DFT results

A Cd atom occupying an Al lattice site in LuAlO<sub>3</sub> (LuAP) [R3c] (doped with 25% cadmium) was studied in LDA, where its total spin moment m<sub>s</sub> of the cell equals 0.996 μB and its largest local spin magnetic moment μ<sub>spin</sub> equals 0.081 μB.

A Cd atom occupying a Ga lattice site in CuAu-type GaInP<sub>2</sub> (1/8 substitution) was studied in MACE-MPA-0 (machine-learned potential), where its energy of substitution equals 0.51 eV.

AlInSe<sub>3</sub> [R32] was studied in PBE, where its density ρ equals 5.276 g/cm3, its nearest-neighbor distance averaged over all atoms equals 2.623 angstrom, its cell parameter a equals 6.756 angstrom, its c-axis length equals 18.09 angstrom and its average distance from In to its 6 nearest neighbors equals 2.784 angstrom.

An Y atom occupying a Lu lattice site in fluorite-type lutetium dihydride (1/8 substitution) was studied in PET-OMAD-S (machine-learned potential), where its energy of substitution equals -0.47 eV.